Calculated properties

- NiSi (Pnma), $\mathrm{Fe_{Ni}}$: PBEsol + defect scattering theory (remark: not checked against measurements) isotropic average of the dilute-limit defect resistivity per at.% 8.31 μΩ cm per at.%
- slab model of the monoclinic ZrO$_{2}$ ($\bar{1}$01) surface (P21/c, free-standing, 7 cation layers), no adsorbates: r2SCAN on r2SCAN+rVV10 geometries (remark: not checked against measurements) surface energy per unit area (mean of both faces) 1.45 J m⁻², energy above the bulk monoclinic (P21/c) polymorph 458.6 meV per cation, absolute vacuum-level difference between the two surfaces 0.00 eV